Simulation summary

## CdRb$_2$Br$_4$ (#139), on the lattice of Rb2CrBr4
MACE-MPA-0 (machine-learned potential) results
remark: without LO-TO splitting
highest-frequency Γ mode without LO–TO splitting: 188 cm⁻¹